Computed values

Compound	Symmetry	Case	Theory	Energy of formation [eV/atom]
W2CuRuIr2Rh2	C222, No. 21	-	DFT-r2SCAN	-0.2
SrMg2AsP	P3m1, No. 156	1/1 superlattice	DFT-PBEsol	-1.0